- aqueous cleavage of the Si-O bond of Si(OH)3-OPO(OH)2 (a cluster model of phosphosilicate glass) by HF with H3PO4, with 3 extra water molecules treated explicitly, 1 mol L⁻¹ preassembled etchant, via an associative pathway: ωB97M-V/SMD//B3LYP-D4 (remark: this method missed its lab check) gas-phase electronic term ΔE‡_gas of the Gibbs energy of activation at 25 °C 35.4 kJ mol⁻¹, implicit solvation contribution to the free energy barrier at 25 °C 2.1 kJ mol⁻¹, zero-point vibrational energy (ZPVE) contribution to the Gibbs energy of activation at 25 °C 1.7 kJ mol⁻¹, thermal contribution to the activation enthalpy (excluding zero-point energy) at 25 °C -4.4 kJ mol⁻¹, -TΔS term in the Gibbs free energy barrier at 25 °C 8.6 kJ mol⁻¹
- amorphous indium gallium zinc oxide with an atomic ratio of In:Ga:Zn = 1:4:1, Ga atom (bonded to 4 O; 3.16 Å from the defect) at interstitial H (charge +1; as a hydroxyl; nearest metals Ga at 2.5 Å, Ga at 2.6 Å, Ga at 2.6 Å, Ga at 3.1 Å and Ga at 3.2 Å): HSE06 on r²SCAN geometries (remark: such values missed their lab check; a learned potential made the glass) ⁷¹Ga quadrupole coupling C_Q (eQV_zz/h) 18.8 MHz
- wurtzite GaN [P6₃mc], boron substituting for gallium adjacent to manganese substituting for gallium, charge +1, spin 3/2, about C1 symmetry, nucleus: Ga with 4 N at 1.93 to 2.01 Å, 3.17 Å from the atom with the most spin: HSE06 ⁶⁹Ga nuclear quadrupole coupling eQV_zz/h 22.7 MHz, nuclear quadrupole coupling asymmetry η 0.04, local spin population from Voronoi analysis 0.006 electrons, s-projected spin magnetization within the atom's PAW sphere 0.003 electrons, p contribution to the site's PAW-sphere spin magnetisation 0.004 electrons, d-orbital spin population in the atom's PAW sphere -0.001 electrons
- reaction Al(Me-amd)(C2H5)2* → Al(Me-amd)(C2H5)* + C2H5* on Al-terminated Ni2Al3(10-11), Me-amd: N,N'-dimethylacetamidinate: RPBE//rev-vdW-DF2 (remark: further bonds break past the saddle) forward barrier Ea,fwd, referenced to the adsorbed reactant 0.67 eV, apparent activation barrier, referenced to the gas-phase reactant 0.27 eV
- reaction of adsorbed NH₂ with adsorbed O to form adsorbed NH and adsorbed OH on the Al-terminated (100) facet of NiAl: RPBE//rev-vdW-DF2 activation barrier from reactants adsorbed at infinite separation 1.38 eV
- α-cristobalite SiO2(101) with 4.9 single silanols per nm², loss peak (mostly the antisymmetric C-H stretch of CH3 bonded to Si) in the infrared difference spectrum (after less before, reacting groups only, field normal to the surface, 20 cm-1 line width) of the step O-SiMe3* + BCl3 → O-BCl2* + SiMe3Cl (earlier: SiMe3(NMe2) binds at O-H and loses NMe2 as HNMe2), 1.6 nm² cell: r²SCAN+rVV10 (remark: not checked against measurements; the product may have lower forms) equivalent single-line IR intensity of the bleach (peak-height basis, per cell) 16 km/mol
- Sc diffusion along the (101̄2)[12̄10] symmetric tilt grain boundary in hcp Ru: PBEsol (remark: the same calculation in r2SCAN missed its lab check) diffusion activation energy along [12̄10], including any defect formation 3.88 eV, diffusion activation energy along [101̄1̄], including any defect formation 4.71 eV, change in diffusion activation energy from bulk to boundary (direction of lowest activation energy) -1.19 eV, ΔQ + E_seg for the direction of lowest activation energy, with ΔQ = Qgb − Q_bulk -2.07 eV
- Cu impurity at the Σ9 (114)[11̄0] symmetric tilt grain boundary in body-centered cubic W, site of lowest segregation energy, one solute atom per 0.85 nm²: r²SCAN shortest Cu-W distance from the solute 2.55 Å, net Bader charge of the Cu solute -0.59 e, Voronoi cell volume of the Cu solute 14.7 Å3
- β-Si₃N₄, bismuth substituting for silicon, charge -2, spin 1/2, about Cs symmetry, nucleus: N with 3 Si at 1.73 to 1.77 Å, 3.06 Å from the atom with the most spin, mean of 2 alike: DD-PBE0 on HSE06 geometries ¹⁴N isotropic hyperfine coupling constant 6.27 MHz, dipolar hyperfine coupling T of ¹⁴N (A∥ = A_iso + 2T) 1.22 MHz, ¹⁴N NQCC -2.28 MHz, local spin population from Voronoi analysis 0.037 electrons
- amorphous InZnO_x (In/Zn = 1/5), Zn atom (with a share of the trapped electrons; neighbours O at 1.97, 2.00 and 2.07 Å; nearest metal Zn at 2.51 Å; 1.81 Å from the defect) at an O vacancy (charge 0; the missing O was bonded to 4 Zn; nearest metals Zn at 1.6 Å, Zn at 1.8 Å, Zn at 1.8 Å, Zn at 2.2 Å and Zn at 2.7 Å): HSE06 ΔSCF on r²SCAN geometries (remark: not checked against measurements; a learned potential made the glass; it may ionize in a larger cell) Zn 2p binding energy relative to the average for zinc in the defect-free film -0.19 eV
- indium arsenide (InAs) [F4̄3m], under equibiaxial tensile strain in the (100) plane, relaxed along the normal: HSE06 on r²SCAN geometries (remark: on a coarse k-mesh that may miss the band edges) energy gap Eg at the strain of maximum r2SCAN stress 0.00 eV
- bare Co(0001), surface Co atom (bonded to 9 Co, and to O of the adsorbate; 0.1 Å above the adsorbate-free surface's top heavy atom; one of 2 alike) beside the adsorbed product of the step OMe* → O* + CH3* (earlier: OMe is adsorbed alone), coverage 1.19 per nm²: RPBE ΔSCF on r²SCAN+rVV10 geometries (remark: its calibration, in a metal, may not carry over; the product may have lower forms; about the mean of a spin-split line) Co 2p3/2 binding energy (referenced to the Fermi level, calibrated to one measured line) 778.35 eV
- ordered ZnSe₀.₂₅S₀.₇₅ [P4̄3m], aluminum substituting for zinc, ordered alloy: HSE06 (remark: this method missed its lab check) highest stable charge q 1 e, lowest charge state that is stable 0.00 e
- MFM capacitor at 0 V (ferroelectric: Pca21 Hf₀.₅Zr₀.₅O₂ (111), both electrodes: Pt (111)), 6 cation planes thick, ordered alloy, fcc Pt strained to fit the film, abrupt single-domain model, polarization counted from cubic fluorite, with W in place of all the outermost cations and 1 O added for each outermost cation at its top interface, polarized away from the top interface: r²SCAN+rVV10 (remark: the same calculation in HSE06 missed its lab check; an electrode reconstructed; sensitive to spin; the film became distorted at an interface) n-type SBH (polarization away from the interface) 2.21 eV, n-type Schottky barrier with polarisation pointing towards the interface 2.36 eV, φBp at the interface where P points from the electrode into the film 2.36 eV, EF − EV at the interface that the polarisation points towards 2.22 eV
- MgAl2O4 spinel [Fd-3m], Pb on Al's site: HSE06 (remark: spin-orbit coupling matters here, and is left out; a charge may not be stable; the host's gap may be too narrow; this method missed its lab check) trap level Et − Ev (2-/-) 7.12 eV, trap depth Ec − Et (2-/-) 0.06 eV
- amorphous Ga-Zn oxide (Ga:Zn = 1:2), O atom (bonded to 4 Zn at 1.92 to 2.11 Å), defect-free, quenched sample 7: HSE06 on r²SCAN geometries (remark: such values missed their lab check; a learned potential made the glass) ¹⁷O NMR quadrupolar coupling parameter C_Q 1.75 MHz
- ordered Mg₀.₇₅Cd₀.₂₅Te [P4̄3m], titanium substituting for magnesium, ordered alloy: DD-RSH-CAM (remark: this method missed its lab check on levels) ZPL energy for electron capture by the +1 charge state 2.25 eV, Franck-Condon shift dFC for capture of an electron by a center of charge +1 0.34 eV, mean phonon energy of the q → q − 1 electron-capture transition with q = +1 22 meV, Huang–Rhys factor S (lower bound, electron capture, q = +1) 15.5, classical electron capture barrier for charge state +1 2.68 eV, vertical emission energy for radiative electron capture by the +1 state 1.91 eV
- Si–N bond-breaking reaction between H₃PO₄ and SiF₃-N(SiH₃)₂ (silicon nitride in the cluster approximation) under aqueous conditions, with 2 extra explicit water molecules and 1 M etchant, via an associative route: ωB97M-V/C-PCM//B3LYP-D4 (remark: this method missed its lab check; in ωB97M-V/SMD it lies below a neighboring minimum, so is no barrier from that side) relative free energy of the second transition structure (H transfer) at 25 °C, with the sum of the isolated reactants set to zero 24.2 kJ mol⁻¹
- additional zirconium atom in the amorphous NbN matrix, geometry-optimized from the largest cavities, site average: PBEsol on r²SCAN geometries (remark: the same calculation in r2SCAN missed its lab check; a learned potential made the glass; an estimate, as the glass settled further at some sites; other atoms move most in some hops; single hops understate the barrier to diffusion) solution energy at the saddle point of the lowest-barrier hop, relative to bulk Zr 0.71 eV
- low-density amorphous InGaZnO₄ (4.75 g/cm³), O atom (neighbours In at 2.08 Å (which has 4 O), In at 2.10 Å (4 O), In at 2.17 Å (5 O); 2.58 Å from the defect) at an O vacancy holding one H (charge +1; as H on metal; the missing O was bonded to 2 In and 1 Ga; nearest metals Ga at 1.7 Å, In at 2.2 Å, In at 2.3 Å, Ga at 3.0 Å and Zn at 3.1 Å): HSE06 ΔSCF on r²SCAN geometries (remark: not checked against measurements; a learned potential made the glass; without the cell's charged background, about 0.2 eV higher per unit of positive charge) O 1s binding energy relative to the average for oxygen in the defect-free film -0.08 eV
- aqueous cleavage of the Si-N bond of Si(OSiH3)(NH2)2-NHSiH3 (a cluster model of silicon oxynitride) by HO2⁻ (keeping its O-O bond), with 3 extra explicit water molecules and 1 M etchant, via an associative route: r²SCAN-D4/SMD//B3LYP-D4 (remark: this method missed its lab check; the change with temperature is unreliable; ωB97M-V's Si-N barriers are far below those from measured etch rates) log₁₀(k_TST/s⁻¹) per bond (80 °C, [etchant] = 1 M) 5.5
- one Li atom on free-standing pristine monolayer WSe₂ in the 1H phase, under 6% biaxial tension, transition state for permeation through the layer: r²SCAN+rVV10 deformation energy of the sheet 1.73 eV
- Ta [Im-3m], Zn on Ta's site at the 1/2⟨111⟩ screw dislocation, Burgers vector 1/2⟨111⟩, line along ⟨111⟩, one defect per 8.5 Å of line: PBEsol Zn nearest-neighbour distance in bulk 2.84 Å, Löwdin charge of Zn in the bulk 1.11 e
- nickel silicide (NiSi) [Pnma], C-H pair (C off-centre on a vacant Ni site and interstitial H), MnP structure type, 96 lattice sites, pair separation 3.95 Å, no common host nearest neighbours, C with 4 Si and 1 Ni nearest neighbours, H with 3 Ni and 1 Si: r²SCAN minimum H-Ni distance 1.69 Å
- 6-atom Sn cluster adsorbed on H-passivated Si(100)-2×1, one H bonded to every dimer atom, minimum-energy configuration found, non-reacted with the surface: r²SCAN+rVV10 (remark: this method missed its lab check; the intact adatom is only metastable; rests on an intact structure that is metastable against reacting with the surface) energy required to detach a single atom from the cluster onto the bare surface as an isolated adatom 2.68 eV
- (2×2) phase of fcc-site O on Ir(111) at 1/4 ML coverage, surface Ir atom (bonded to 9 Ir, and to O of the adsorbate; 1.2 Å below the adsorbate-free surface's top heavy atom) beside intact adsorbed tBuOH, surface coverage 0.98 nm⁻²: PBEsol ΔSCF on r²SCAN+rVV10 geometries (remark: its lab check passed, but had no case like this) Ir 4f7/2 binding energy (referenced to the Fermi level, calibrated to one measured line) 60.44 eV, Ir 4f7/2 CLS relative to the substrate component -0.36 eV
- pre-reactive complex of the gas-phase protonolysis reaction CoCl₂ + CH₃CH(CH₃)OH -> Co(CH₃CH(CH₃)O)Cl + HCl, quartet electronic state: PW6B95-D3(BJ)//ωB97X-D3(BJ) (remark: not checked against measurements) relative enthalpy ΔH at 298 K (isolated reactants taken as zero) -95.0 kJ mol⁻¹
- amorphous InZnO_x (In/Zn = 1/3), Zn atom (bonded to 5 O; to 4 O without the defect; 2.58 Å from the defect) at interstitial H (charge -1; as a hydroxyl; nearest metals In at 2.4 Å, In at 2.5 Å, Zn at 2.6 Å, Zn at 2.8 Å and In at 3.0 Å): HSE06 on r²SCAN geometries (remark: such values missed their lab check; a learned potential made the glass; it may ionize in a larger cell; metals trap two of the electrons, and in HSE06 such forms are almost never as stable as charge +1) C_Q (e²qQ/h) of ⁶⁷Zn -23.1 MHz
- Zr diffusion along the fcc Al Σ3[11̄0](111) STGB: PBEsol (remark: the same calculation in r2SCAN missed its lab check) diffusion activation energy along [11̄0], including any defect formation 1.95 eV, diffusion activation energy along [112̄], including any defect formation 1.95 eV, change in diffusion activation energy from bulk to boundary (direction of lowest activation energy) 0.00 eV, ΔQ + E_seg for the direction of lowest activation energy, with ΔQ = Qgb − Q_bulk -0.24 eV
- amorphous indium gallium zinc oxide with an atomic ratio of In:Ga:Zn = 4:1:1, In atom (neighbours O at 2.12, 2.15, 2.18, 2.21 and 2.22 Å; H at 1.80 Å; nearest metal In at 3.00 Å; 1.8 Å from the defect) at an O vacancy with one H 4.0 Å away (charge -1; as H on metal; the missing O was bonded to 4 In; the metals nearest to the vacant site are In at 1.7 Å, In at 1.9 Å, In at 2.0 Å, Zn at 3.7 Å and Ga at 3.8 Å): LAK on r²SCAN geometries (remark: such values missed their lab check, which had only other elements; a learned potential made the glass; metals trap two of the electrons, and in HSE06 such forms are almost never as stable as charge +1) indium-115 quadrupolar coupling C_Q -161 MHz, asymmetry parameter of the nuclear quadrupole interaction 0.22
- hexagonal La₂O₃ [P3̄m1], iron substituting for lanthanum, charge +1, spin 3, about Cs symmetry, nucleus: O with 1 Fe at 1.92 Å and 3 La at 2.37 Å, 1.92 Å from the atom with the most spin: HSE06 ¹⁷O Fermi contact term -10.0 MHz, anisotropic ¹⁷O hyperfine coupling constant b (A∥ = a + 2b) -2.43 MHz, e²qQ/h for ¹⁷O -2.14 MHz, nuclear quadrupole coupling asymmetry η 0.02, local spin population from Voronoi analysis 0.188 electrons, s-projected spin magnetization within the atom's PAW sphere 0.008 electrons
- amorphous phase of Y₂Si₂O₇, one Ne atom, most stable site in a single supercell, center 2.5 Å from the nearest unperturbed host atom, shortest guest–host distance d(Ne–O) = 2.56 Å: r²SCAN on r²SCAN+rVV10 geometries (remark: not checked against measurements; a learned potential made the glass) solution energy E_sol (gas-phase reference, negative = bound) 0.14 eV